[transition-state theory on ωB97M-V//PBE0-D3(BJ) with Lindemann falloff] gas-phase reaction Cu(hfac)2 → Cu(hfac)(CF3) + CF3C(O)CHCO, hfac: hexafluoroacetylacetonate (remark: this method missed its lab check on main-group rates; a bond opens before this saddle, over an unknown barrier): log₁₀ kub (s⁻¹), upper bound at T = 300 °C and p(N2) = 100 Pa = -9.0
[HSE06-D3(BJ)//r2SCAN+rVV10 with a ωB97M-V cluster correction] OH-functionalized amorphous SiO2 at 4.1 OH/nm², etch step (*O)3SiF + HCOOH(g) → (*O)2SiF(OCHO) + *OH (HCOOH breaking the Si-O back bond), at the Si that starts bonded to F at 1.59, O at 1.60, O at 1.61 and O at 1.63 Å, whose 1.63 Å bond breaks, 1.45 nm² cell (remark: not checked against measurements; one patch of a glass that a learned potential made; one site of one small amorphous model; the reference surface relaxed to a lower form; the surface is metastable, as it has a lower form): reactant adsorption energy (negative if bound) = -0.80 eV, reaction energy ΔEr (product relative to isolated reactants) = -0.86 eV
[RPBE//rev-vdW-DF2] reaction Rh(EtCp)(chd)* + O* → Rh(cyclo[C(CHCH3)CHCHCHCH])(chd)* + OH* on Rh(111), chd: 1,3-cyclohexadiene (remark: this method puts whole depositions too far uphill): reaction energy for separately adsorbed reactants and products = -0.57 eV
[DFT-r2SCAN] wurtzite GaN [P63mc], Sb on N's site, net spin 2 μB at charge +2 and 1 μB at charge +1 (remark: the spin is unsure; such energies were too low in their lab check): photon energy of vertical emission on electron capture at charge +2, if radiative = 1.79 eV, vertical photoionisation energy for hole release from charge state +2 = 0.58 eV
[r2SCAN with HSE06 band edges] CuAu-ordered GaAlAs2 [P-4m2], phosphorus at an interstitial site, an ordered alloy (remark: a lower state may be missing; a charge may not be stable; such peaks were too low in GaN): peak emission energy Eem for electron capture at charge 0 (if radiative) = 0.82 eV
[rev-vdW-DF2] BH3 on Mo(321): ΔZPE of adsorption = 0.01 eV, net QTAIM charge on the adsorbate = -0.85 e, adsorption-induced work function change at a coverage of one adsorbate per 1.11 nm² = -0.02 eV, top harmonic vibrational frequency of the adsorbed species = 1918 1/cm
[ωB97M-V without VV10//ωB97X-D3(BJ)] gaseous Sr(O2CH)2, name: bis(formato)strontium: electric dipole moment = 0.05 D
[r2SCAN + harmonic transition-state theory] TaN [P-6m2], interstitial helium (He_i) diffusion, in the slowest direction, within the (001) plane (remark: not checked against measurements; most of the impurity would be trapped at vacancies, so a measured diffusivity would be lower): log₁₀[D(100 °C)/(m² s⁻¹)] = -40.0, log₁₀[D(400 °C)/(m² s⁻¹)] = -24.6, log₁₀[D(800 °C)/(m² s⁻¹)] = -17.4, Arrhenius activation energy Ea of diffusion at 400 °C = 2.57 eV, log₁₀[D₀/(m² s⁻¹)] at 400 °C = -5.3
[transition-state theory on r2SCAN+rVV10] bare ruthenium(0001), reaction C6H17N2Si* + H2O → SiMe2(NMe2)2 + OH* at a full inhibitor layer of bis(dimethylamino)dimethylsilane (bound by SiMe2(NMe2)2 → SiC6H17N2* + ½ H2; 1.9 per nm²), 1.57 nm² cell, gas at 10 Pa (remark: this method missed its lab check on layers' densities and losses; the loss may only thin the layer; the reference surface relaxed to a lower form): log10 of the site-normalised net rate (s⁻¹) at 150 °C, parallel reactions not considered = -2.4, log10 of the site-normalised net rate (s⁻¹) at 250 °C, parallel reactions not considered = -1.7, log10 of the site-normalised net rate (s⁻¹) at 350 °C, parallel reactions not considered = -1.3, log10 of the site-normalised net rate (s⁻¹) at 450 °C, parallel reactions not considered = -0.9
[scalar-relativistic LDA] an isolated pair of neutral Li and Ba atoms, lowest electronic state found, relative to the separate atoms (remark: not checked against measurements): potential energy of interaction with the atoms 0.35 Å apart = 964.3 eV, potential energy of interaction with the atoms 0.4 Å apart = 700.8 eV, potential energy of interaction with the atoms 0.45 Å apart = 525.1 eV, potential energy of interaction with the atoms 0.5 Å apart = 400.9 eV, potential energy of interaction with the atoms 0.6 Å apart = 240.6 eV, potential energy of interaction with the atoms 0.7 Å apart = 149.4 eV
[transition-state theory on optB88-vdW//r2SCAN+rVV10] a-Ta2O5 with an OH site density of 4.7 sites/nm², reaction [C4H9S]* + Hf(NMe2)4 → NMe2* + [C4H9S]Hf(NMe2)3 (Hf(NMe2)4 = tetrakis(dimethylamido)hafnium) at a full inhibitor layer of butanethiol (bound by BuSH + OH* → C4H9S* + H2O; 3.1 per nm²), less one molecule per cell,, 1.27 nm² cell, gas at 10 Pa (remark: not checked against measurements; no saddle was found; one patch of a glass that a learned potential made; the products lie above the transition state; the slab has a lower form; with estimated vibrations): log10 of the site-normalised net rate (s⁻¹) at 150 °C, parallel reactions not considered = 4.1, log10 of the site-normalised net rate (s⁻¹) at 250 °C, parallel reactions not considered = 4.1, log10 of the site-normalised net rate (s⁻¹) at 350 °C, parallel reactions not considered = 4.0
[ωB97M-V/SMD//B3LYP-D4] Si–C bond cleavage in Si(OH)3-CH2CH2SiH3 (SiC or SiCO cluster model) via acid hydrolysis with H3O⁺ in water, 3 further explicit waters, etchant at 1 mol/L, dissociative path (remark: this method missed its lab check; the change with temperature is unreliable; probably too high, as the hydronium must stay beside the bond): Gibbs free energy barrier at 80 °C (largest rise from the reactants or any preceding minimum) = 198.7 kJ/mol, log₁₀(k_TST/s⁻¹) per bond (80 °C, [etchant] = 1 M) = -16.5, Gibbs free energy barrier at 160 °C (largest rise from the reactants or any preceding minimum) = 212.8 kJ/mol, log₁₀(k_TST/s⁻¹) per bond (160 °C, [etchant] = 1 M) = -12.7
[DFT-HSE06] ZrO2 [P42/nmc], C on Zr's site, with the pure elements as reservoirs (remark: a hybrid suits this metal reservoir poorly; not checked against measurements): formation energy with the Fermi level at midgap = 9.03 eV, equilibrium charge state for a mid-gap Fermi level = 0.00 e, ΔEf(q = +4) with the Fermi energy at the VBM = 2.24 eV, ΔEf(q = +2) with the Fermi energy at the VBM = 5.33 eV, ΔEf(q = 0) with the Fermi energy at the VBM = 9.03 eV, ΔEf(q = -4) with the Fermi energy at the VBM = 27.16 eV
[HSE06 on r2SCAN geometries] low-density amorphous InGaZnO4 (4.75 g/cm³), O atom (bonded to 3 In; to 3 In and 1 Zn without the defect; 2.48 Å from the defect) at an O vacancy (charge +2; the missing O was bonded to 2 In and 1 Zn; nearest metals In at 2.2 Å, Zn at 2.3 Å, In at 2.4 Å, Ga at 3.2 Å and In at 3.5 Å) (remark: such values missed their lab check; a learned potential made the glass; includes a lasting rearrangement of the glass): ¹⁷O QCC (C_Q) = 4.18 MHz
[PBE0-D3(BJ)//ωB97X-D3(BJ)] gaseous Sc(OMe)3, name: trimethoxoscandium (remark: not checked against measurements): IP_vert = 8.85 eV, adiabatic ionization energy = 8.73 eV, electron affinity (adiabatic) = 0.34 eV, E(neutral) − E(anion) at the anion's equilibrium geometry = 0.54 eV
[HISS] monoclinic HfO2 [P21/c], Ca on Hf's site, net spin 1 μB at charge -1 and 0 μB at charge -2 (remark: one charge is never the lowest (negative U); such values missed their lab check): photon energy of vertical emission on electron capture at charge -1, if radiative = 3.62 eV
[r2SCAN + transition-state theory with r2SCAN vibrations] Li_ad on Al/Li-terminated L1_2-Al3Li(110), top atoms shifted to the lowest form found in the cut's own cell (remark: this method missed its lab check on pure metals' adatoms; this form of the face wouldn't be stable in equilibrium): log10 of the [001]-direction defect diffusion coefficient in cm²/s at 300 °C = -6.6
[ωB97X-D3(BJ)] gaseous TeMe(vinyl)⁺, doublet, cation of: methyl(vinyl)tellurium: min. Te-C distance (centre to ligand) = 2.037 Å, maximum Te–C distance (central atom to ligand) = 2.103 Å, angle between two Te–C bonds = 97 °
[r2SCAN+rVV10] Si(110) with H termination away from the reaction site, reaction GeH4(g) → GeH3* + H* (dissociative adsorption) at two top atoms that surface each other across a trough (bare Si and bare Si), 1.25 nm² cell: new Ge-Si bond length in the product = 2.39 Å, new H-Si bond length in the product = 1.49 Å
[ωB97M-V/SMD//B3LYP-D4 with no outer waters] [Co(C2O4)2(H2O)2]²⁻ dissolved in water, octahedral, quartet, ligand bound by 4 carboxyl O; ligand, in any protonation state: oxalate: IAO partial charge of Co = 1.40 e, mean intrinsic atomic orbital charge per oxalate ligand = -1.78 e, IAO group charge averaged over the water ligands = 0.08 e, IAO partial charge of the most positively charged hydrogen atom = 0.430 e, spin population at the Co center = 2.78
[B2GP-PLYP-D3(BJ)//ωB97X-D3(BJ)] F atom loss from gaseous ReF6 to form ReF5 (remark: not checked against measurements): bond dissociation energy (BDE) at 0 K = 3.97 eV
[harmonic transition-state theory on rev-vdW-DF2] *Al(N(CH3)2)3Br → *Al(N(CH3)2)3 + *Br on γ-TiAl(110) (Al-terminated) (remark: this method missed its lab check on barriers): log10 k_fwd (s⁻¹) at 200 °C = 4.3, log10 k_fwd (s⁻¹) at 300 °C = 6.0, log10 k_fwd (s⁻¹) at 400 °C = 7.1, log10 of the reverse rate coefficient in s⁻¹ per surface site at 300 °C, for unit coverages of the reacting species = 4.2
[DFT (LDA)] Na and Ga co-doped wurtzite ZnO (16.7% and 16.7% of cation sites, respectively), stress-free, one quasi-random Zn32Na8Ga8O48 cell, single domain (remark: the same calculation in r2SCAN+rVV10 missed its lab check; the gap is narrow, which makes responses unsure): piezoelectric coefficient d33 = 14.1 pm/V, piezoelectric coefficient d31 = -6.7 pm/V, piezoelectric coefficient d15 = -13.6 pm/V, effective thin-film piezoelectric constant d33,f, clamped in plane, along c = 6.81 pm/V
[rev-vdW-DF2] 5L-WS2 in the AbA-BcB-AbA-BcB-AbA configuration, sites lettered from the bottom, anions in capitals (remark: not checked against measurements): in-plane lattice constant held at the single-layer value = 3.170 Å, areal binding energy per interlayer interface = 22.55 meV/Å², Δφ (electrostatic potential in vacuum, above minus below) = 0.0 mV, perpendicular 2D polarization P⊥ (positive from bottom to top) = 0.000 pC/m
[LC-ωPBE-D3(BJ)/SMD//B3LYP-D4] Ge(GeH3)(OH)2-GeH3 + HOCl reaction in water (Ge–Ge bond oxidation, Ge cluster model), 3 further explicit waters, etchant at 1 mol/L, multistep oxidation (remark: this method missed its lab check): ΔG of the reactant complex vs. separated reactants (25 °C) = 13.5 kJ/mol, Gibbs free energy of the first transition state (Ge-O bond formation and 3 H transfers) relative to the separated reactants at 25 °C = 76.1 kJ/mol, G(adduct intermediate) − G(separated reactants) at 25 °C = 25.9 kJ/mol, Gibbs energy of the second transition state relative to the separated reactants (Ge-O forms, Ge-Ge breaks and O-Cl breaks, 25 °C) = 131.1 kJ/mol, Gibbs free energy change from the separated reactants to the product complex at 25 °C = -296.2 kJ/mol
[scalar-relativistic r2SCAN] free pair of neutral boron and lutetium atoms, lowest electronic state found: highest occupied orbital eigenvalue εH at 0.15 Å = -4.34 eV, highest occupied orbital eigenvalue εH at 0.2 Å = -4.32 eV, highest occupied orbital eigenvalue εH at 0.25 Å = -4.50 eV, highest occupied orbital eigenvalue εH at 0.3 Å = -4.08 eV, highest occupied orbital eigenvalue εH at 0.35 Å = -5.15 eV, highest occupied orbital eigenvalue εH at 0.4 Å = -5.33 eV
[LAK on r2SCAN geometries] In-Ga-Zn oxide (amorphous, 4:2:3 metal atomic ratio), O atom (bonded to 1 In and 2 Ga; 3.16 Å from the defect) at an O vacancy holding two H (charge 0; as two H on metals; the missing O was bonded to 2 In and 2 Ga; nearest metals Ga at 1.7 Å, Ga at 2.2 Å, In at 2.4 Å, In at 2.4 Å and Zn at 3.6 Å) (remark: such values missed their lab check; a learned potential made the glass): ¹⁷O QCC (C_Q) = 5.64 MHz
[ωB97X-D3(BJ)] gaseous MoF3Cl3⁻, doublet, anion of: trichlorotrifluoromolybdenum: largest ∠Cl–Mo–F = 180 °, θ_min(F–Mo–F) = 90 °, θ_max(F–Mo–F) = 180 °
[a collision-limit estimate on ωB97M-V//PBE0-D3(BJ) with Lindemann falloff] gas-phase reaction MoOBr2 → MoBr2 + O (remark: not checked against measurements): log₁₀ kub (s⁻¹), upper bound at T = 300 °C and p(N2) = 100 Pa = -42.8
[r2SCAN-D4//ωB97X-D3(BJ)] gaseous FeOCl⁺, quintet, cation of: chlorooxoiron (remark: the triplet is spin-contaminated, so the true gap may differ much): spin-state splitting E_triplet − E_quintet (no ZPE) = 0.64 eV
[PBEsol ΔSCF on r2SCAN+rVV10 geometries] clean (111) surface of copper, C atom (in CH3In; bonded to 3 H and In) of reacted InMe3 (split into CH3In (on Cu) and 2 × CH3 (on Cu)), coverage 1.14 per nm² (remark: not checked against measurements; other products may be lower; the hole is probably overscreened in this small cell; a charge-transfer final state, so the main line may lie higher): C 1s XPS chemical shift vs. gas-phase In(CH3)3 (C bonded to 3 H and In) after adding the surface's pre-adsorption work function = -0.54 eV
[binary-encounter-Bethe (BEB) theory on Hartree-Fock orbitals with an ωB97M-V threshold] gaseous TeO(OH), name: hydroxooxotellurium (remark: not checked against measurements): peak electron-impact total ionization cross section (TICS) = 7.18 Å², electron energy at the peak of the ionisation cross section = 80 eV